Computed values

A Cl atom (in Cl5W; bonded to W; Cl-W 2.34 Å) of reacted WCl6 (split into Cl5W (on Hf and O) and Cl (on Hf)) on clean m-HfO<sub>2</sub>(-111) (coverage 0.76 per nm²) was studied in r2SCAN ΔSCF on r2SCAN+rVV10 geometries (remark: not checked against measurements; other products may be lower; less sure, as electrons probably drifted into a level that the hole pulls down), where its core-level Cl 2p3/2 binding-energy shift (relative to Cl bonded to W in gaseous WCl6) equals -1.96 eV and its final-state (screening) part of the Cl 2p3/2 shift (relative to Cl bonded to W in gaseous WCl6) equals -0.83 eV.
Within HISS, the complex formed by a magnesium dopant on a zinc site and zinc on the gallium site in IGZO in P2/m, No. 10 (with its cations ordered, net spin 1 μB at charge 0 and 0 μB at charge -1) (remark: such barriers missed their lab check, and real ones can be far lower) is found to have a classical capture barrier from the configuration-coordinate curves (electron capture at charge 0) of 0.45 eV, a Marcus capture barrier (electron capture at charge 0) of 0.61 eV and a Marcus capture barrier (hole capture at charge -1) of 0.00 eV.
The complex formed by a silicon dopant on a hafnium site and a tantalum dopant on a hafnium site in HZO in Pc, No. 7 (polar orthorhombic phase, Hf and Zr in alternate (001) planes, charge -1) was studied in DFT-r2SCAN, where its Bader charge of O (one atom 1.4 Å from the defect's centre) equals -1.26 e, its Bader charge of O (one atom 1.6 Å from the defect's centre) equals -1.26 e, its Bader charge of O (one atom 2.1 Å from the defect's centre) equals -1.48 e, its Bader charge of O (one atom 2.6 Å from the defect's centre) equals -1.32 e, its Bader charge of O (one atom 2.7 Å from the defect's centre) equals -1.47 e and its Bader charge of Zr (one atom 2.8 Å from the defect's centre) equals 2.66 e.
Mn on Ti's site in rutile TiO2 in P42/mnm (net spin 4 μB at charge -1 and 5 μB at charge -2) was studied in DD-r2SCAN (remark: depends on the cell's size; from an extrapolated curve; such values missed their lab check), where its relaxation energy (charge -2, from the geometry of charge -1) equals 1.15 eV and its Huang Rhys factor (charge -2, from the geometry of charge -1) equals 26.
Within LAK ΔSCF on r2SCAN geometries, an O atom (of a hydroxyl; neighbours In at 2.15 Å (which has 5 O), In at 2.23 Å (5 O), In at 2.44 Å (6 O); H at 0.983 Å; 0.98 Å from the defect) at interstitial H (charge +1; as a hydroxyl; nearest metals In at 2.6 Å, In at 2.8 Å, In at 2.9 Å, In at 2.9 Å and In at 3.1 Å) in amorphous In-Zn oxide (In:Zn = 5:1) (remark: a learned potential made the glass; without the cell's charged background, about 0.2 eV higher per unit of positive charge) is found to have a core-level O 1s binding-energy shift (relative to its element's mean in the defect-free film) of 1.92 eV.
The reaction Cu(PEt3)2* + Cl* → Cu vacancy + CuCl(PEt3)2(g) at a top Cu atom (originally bonded to 3 Cl) on CuCl(110) (1.60 nm² cell) was studied in HSE06-D3(BJ)//r2SCAN+rVV10 (remark: not checked against measurements; the whole slab distorted, so it may not be the real surface), where its desorption energy of the etch product equals 2.74 eV.
P on Si's site near the interface of SiO2 on Si(001) (model 3) (3.4 Å into the Si from interface 1) was studied in TASK (remark: one site in one model; shallow levels aren't counted), where its stable charge across the gap of Si equals 1 e.
A Ga atom (bonded to 5 O; 3.60 Å from the defect) at an O vacancy (charge 0; the missing O was bonded to 2 In and 1 Zn; nearest metals In at 2.0 Å, Zn at 2.3 Å, In at 2.6 Å, Zn at 2.6 Å and In at 3.0 Å) in amorphous In-Ga-Zn oxide (In:Ga:Zn = 2:1:3) was studied in DFT-r2SCAN (remark: such values missed their lab check; a learned potential made the glass; it may ionize in a larger cell), where its quadrupole coupling C_Q of ⁷¹Ga equals -12.4 MHz and its field-gradient asymmetry η equals 0.42.